Q: What does DFT (PBE) give for the hcp Ru (10-10) surface (P63/mmc) (film 4.7 angstroms in thickness)?
A: The surface energy is 2.80 J/m².

Q: What does r2SCAN meta-GGA give for the ZrHfN2 (001) surface (I41/amd) (film 9.1 angstroms in thickness) (remark: doubtful: it includes the strain energy of another functional's geometry)?
A: The surface energy is 1.70 J/m².

Task: estimate the r2SCAN meta-GGA result for the (11-20) surface of CuPt-ordered Ga2PAs (R3m) (9.7 Å film) (remark: doubtful: it includes the strain energy of another functional's geometry).
Answer: surface energy 0.79 J/m²

Task: estimate the DFT (PBEsol) result for the Hg2SeTe (11-20) surface (P3m1) (film 4.5 angstroms in thickness).
Answer: surface energy 0.11 J/m²

Task: estimate the DFT-LDA result for the rock salt NaBr (110) surface (film 12.6 angstroms in thickness) (remark: doubtful: it includes the strain energy of another functional's geometry).
Answer: surface energy 0.36 J/m²
Measurements on NaBr (Fm-3m) find a surface energy of 0.178 J/m² ((001) face, extrapolated to 0 K, cleavage or contact angle).

Q: What does r2SCAN meta-GGA give for the TiHfS4 (010) surface (Pc) (film 12.4 angstroms in thickness) (remark: doubtful: it includes the strain energy of another functional's geometry)?
A: The surface energy is 0.86 J/m².

Q: What does DFT (PBE) give for the L12 Au3Ni (111) surface (Pm-3m) (film 4.6 angstroms in thickness) (remark: doubtful: it includes the strain energy of another functional's geometry)?
A: The surface energy is 0.77 J/m².

Task: estimate the MACE-MPA-0 (machine-learned potential) result for the AlInN2 (110) surface (I-42d) (film 6.6 angstroms in thickness).
Answer: surface energy 1.67 J/m²

Task: estimate the DFT (PBE) result for the LaSi2TaO8 (100) surface (I-4m2) (film 6.9 angstroms in thickness) (remark: doubtful: it includes the strain energy of another functional's geometry).
Answer: surface energy 0.36 J/m²

Task: estimate the DFT (PBE) result for the rhombohedral Al4C3 (10-11) surface (film 5.8 angstroms in thickness).
Answer: surface energy 1.45 J/m²

Q: What does RPBE give for the (110) surface of TiTaRu2 (P4/mmm) (8.7 Å film) (remark: doubtful: it includes the strain energy of another functional's geometry)?
A: The surface energy is 1.98 J/m².

Q: What does PET-MAD-S 1.6 (machine-learned potential) give for the Pb3Ba (0001) surface (R-3m) (film 22.6 angstroms in thickness)?
A: The surface energy is 0.31 J/m².